DFT results

compound & space group & case & theory & remark & result \\
\hline
EuCdSn (10$\bar{1}$0) & #186 & 4.2 Å thick film & HISS & - & calculated electronic band gap 0.00 eV \\
ScAlN2 & Pmc21 & neutral Al vacancy, 32-atom cell & DFT-r2SCAN & - & total magnetic moment per cell 1 μ_B; maximum atom-resolved spin moment 0.324 μ_B \\
ScRuIn (110) & #107 & 11.8 Å thick film & DFT-HSE06 & doubtful & work function Φ 4.12 eV \\
CsCl-type RhIn & - & - & SCAN+rVV10 & - & mean density of states in a window of roughly ±0.4 eV centred on E$_F$ 0.488 states/eV per atom \\
PdSbF$_6$ & #225 & neutral Sb vacancy defect, supercell size: 32 atoms & DFT-PBEsol & - & mean density of states in a window of roughly ±0.4 eV centred on E$_F$ 0.773 states/eV per atom \\
NbWMoS$_6$ & #156 & - & DFT (LDA) & - & mean density of states in a window of roughly ±0.4 eV centred on E$_F$ 0.260 states/eV per atom \\
Mg$_5$CdS$_6$ & - & (010) slab, ≈11-Å-thick layer, film plane {110} in the underlying cubic frame, outermost S exchanged for Te & SG4 & - & work function Φ 3.78 eV \\
RbKSc2S4 & P-6m2 & Ca substituting for Sc, 1 in 8 & DFT-HSE06 & doubtful: a missing or small moment may come from starting with too little spin, or none & total magnetic moment per cell 0.000 μ_B; maximum atom-resolved spin moment 0.000 μ_B \\
NbVC & #12 & neutral vanadium on the Nb site, 36-atom supercell, referenced to the pure elements & DFT-HSE06 & doubtful: it includes the strain energy of another functional's geometry & E$_f$ 0.17 eV \\
Zr$_3$FeAl$_3$Si$_2$ (10$\bar{1}$0) & #189 & 22.8 Å thick film & DFT-PBEsol & - & work function Φ 3.66 eV \\
Ag8Cu & - & (100) film, about 9 Å thick ({731} on the underlying cubic axes), with Pd for the outermost Ag & DFT-HSE06 & - & mean density of states in a window of roughly ±0.2 eV centred on E$_F$ 0.277 states/eV per atom \\
Ni$_2$Cu$_{13}$ (100) & #2 & 8.1 Å thick film & HISS & - & calculated electronic band gap 0.00 eV \\